DFT results

## Li2ZnSi [P63/mmc], (0001)-oriented surface, film thickness 4.1 Å
HISS results
computed band gap: 0.45 eV

## Mg3Au2In [Pmc21], neutral In vacancy, 24-atom cell, from the pure elements
r2SCAN+rVV10 results
formation energy: 0.81 eV

## Pb4Sn3S5Se2 [Cm], neutral S_Pb center (site 1 of 4), periodic cell with 42 atoms
r²SCAN results
mean outward shift of the defect site's first shell of neighbours: 0.255 Å
largest shift of a host atom: 0.763 Å

## FeCo2NiSe6 [R3], neutral V_Se center (site 2 of 2), periodic cell with 30 atoms
HSE06 results
density of states within about 0.4 eV of the Fermi level: 0.204 states/eV per atom
spin polarisation near the Fermi level: 75.34 %
net spin moment of the cell: 12.02 μB
largest spin moment on one atom: 3.084 μB

## Mg2LaAu4Zn [R-3m], (10-10)-oriented surface, film thickness 3.9 Å
r2SCAN+D3(BJ) results
density of states within about 0.2 eV of the Fermi level: 0.440 states/eV per atom

## SrPt3 [C2/m], Au_Pt center (site 2 of 3), 1 out of 27
r²SCAN results
lattice constant a: 9.502 Å
lattice constant b: 5.487 Å
lattice constant c: 9.452 Å
mean distance from the doped site to its 6 nearest neighbours: 2.763 Å
change in volume per atom: 0.380 %

## Mg2SeCl2 [P-3m1]
rev-vdW-DF2 results
shear modulus (Hill average): 16.94 GPa
Young's modulus (Hill average): 42.74 GPa
Poisson's ratio (Hill average): 0.262
longitudinal speed of sound in a polycrystal: 4.164 km/s
transverse speed of sound in a polycrystal: 2.365 km/s
elastic Debye temperature: 280.4 K

## Zr2Ir3PtSi4 [C222], Hf_Zr center, 1 out of 6
r²SCAN results
lattice constant a: 5.591 Å
lattice constant b: 5.594 Å
lattice constant c: 10.07 Å
mean distance from the doped site to its 16 nearest neighbours: 3.109 Å
change in volume per atom: -0.187 %